formula & space group & theory & E_f [eV/atom] \\
\hline
AsHNa2 & I4mm & DFT (r2SCAN) & -0.44 \\
Br15CPa6 & Im-3m & r2SCAN+rVV10 & -1.46 \\
InSc3Zr3 & P6_3/m & DFT (r2SCAN) & -0.14 \\
AcO6SbSn & P-31c & DFT (r2SCAN) & -2.37 \\
CaRu2Ga2B & P4/mmm & DFT (r2SCAN) & -0.54 \\
F6FeGe2 & C2/c & r2SCAN+U+rVV10 & -2.20 \\
Ag4Au3Zn & C2/m & DFT (r2SCAN) & -0.06 \\
AuHf3N & Cmcm & DFT (r2SCAN) & -1.12 \\
Ho2Ni3Si5 & Ibam & DFT (r2SCAN) & -0.82 \\
Rb3TiOF5 & I4mm & DFT (r2SCAN) & -3.25 \\
Au2GaYZn & I-4m2 & DFT (r2SCAN) & -0.62 \\
As4Cu3K2O12 & C2/m & DFT (r2SCAN) & -1.35 \\
CaN3Ru & P2/m & DFT (r2SCAN) & -0.36 \\
PTeTi & Immm & DFT (r2SCAN) & -0.81 \\
O6Sr2TcZr & P4/mmm & DFT (r2SCAN) & -2.97 \\
CsF8Pu2 & C2/m & DFT (r2SCAN) & -3.91 \\
CdHP & Ama2 & DFT (r2SCAN) & -0.09 \\
Ca2O8SnTi2 & C2/m & DFT (r2SCAN) & -3.04 \\
ClO3Ra2Y & P4/nmm & DFT (r2SCAN) & -3.17 \\
Br3Cl2Os & P-1 & r2SCAN+rVV10 & -0.40 \\
Ca6PtTe2 & P-62m & r2SCAN+rVV10 & -1.02 \\
Ge4RuZn & I4/mcm & DFT (r2SCAN) & -0.05 \\
HfTi2Al2 & P4/mbm & DFT (r2SCAN) & -0.36 \\
NH4AuI3 & P-1 & r2SCAN+rVV10 & -0.34 \\
AgMnSnTe3 & P2_1/m & r2SCAN+rVV10 & -0.24 \\
C15H13NO5 & P1 & r2SCAN+rVV10 & -0.21 \\
AcCmN2 & R-3m & DFT (r2SCAN) & -1.36 \\
ordered Ca2Mg0.5Zn0.5 & P4/mmm & DFT (r2SCAN) & -0.10 \\
Bi2CaO6Rh & P2_1/c & DFT (r2SCAN) & -1.57 \\
KNaMgCl4 & P21/m & r2SCAN+rVV10 & -2.17 \\
PS3Sc6Se2 & C2/m & DFT (r2SCAN) & -1.98 \\
Ba2Ni5Sn4 & C2/m & DFT (r2SCAN) & -0.34 \\